| Compound | Space group | System | experiment | Functional | Result |
|---|---|---|---|---|---|
| Pd3Ag3Sn2 intermetallic | Pmm2 | biaxially strained by -0.8% in the (100) plane | - | DFT (LDA) | density of states within about 0.2 eV of the Fermi level 0.414 states/eV per atom |
| V6CN5 | P2/m | biaxially strained by +2% in the (001) plane | - | DFT-r2SCAN | density of states within about 0.4 eV of the Fermi level 0.811 states/eV per atom; energy relative to the unstrained cell 12.78 meV/atom; mean in-plane stress, positive in tension 11.23 GPa |
| ordered Mg0.5Zn0.5Se0.75Te0.25 | Cm | - | - | DFT-PBE | lowest optical phonon at the zone centre (negative if imaginary) 47.92 cm⁻¹ |
| Al2InGaO6 | R3 | -1% biaxial strain in the (0001) plane | - | SevenNet-0 (machine-learned potential) | volume 9.9 Å³ per atom |
| Ca2CuFeO4 | P4/mmm | +3.6% biaxial strain in the (001) plane | - | DFT-PBEsol | lattice constant a 3.958 Å; lattice constant c 6.268 Å; density 4.457 g/cm³; mean distance to the nearest neighbour 2.105 Å; shortest distance from Ca to its first shell of neighbours 2.484 Å; longest distance from Ca to its first shell of neighbours 2.566 Å |
| Co6PtNi | P-6m2 | +0.8% uniaxial strain along [0001] | - | DFT-PBEsol | net magnetic moment 1.36 μB per atom |
| MgMnSSe | Pmm2 | on the lattice of MgZnSSe | - | TPSS | calculated band gap 0.92 eV |
| MgAl2ZrO6 (magnesium aluminum zirconium oxide) | Pmma | Pmma configuration, 67% heteroatomic pairs | - | DFT-PBEsol | formation energy -3.10 eV per atom |
| ordered Hg0.125Zn0.875Te | Pm | (010) in-plane biaxial strain of +3%, no out-of-plane cell relaxation | - | PBE0@PBE | calculated band gap 1.96 eV |
| AlNi intermetallic | R-3m | - | AlNi (Pm-3m): density = 5.88 g/cm³ (polycrystal, 99.5% dense, field-sintered) | DFT-PBEsol | density 5.829 g/cm³; mean distance to the nearest neighbour 2.482 Å; lattice constant a 2.702 Å; lattice constant c 11.59 Å; mean distance from the Ni site to its 12 nearest neighbours 2.592 Å |
| MnCoAs6P2 | P-31c | - | - | DFT-PBE | largest spin moment on one atom 0.960 μB |
| B11 TiCu | - | biaxially strained by +1.5% in the (001) plane | - | EAM (force field) | energy relative to the unstrained cell 1.523 meV/atom; mean in-plane stress, positive in tension 1.075 GPa |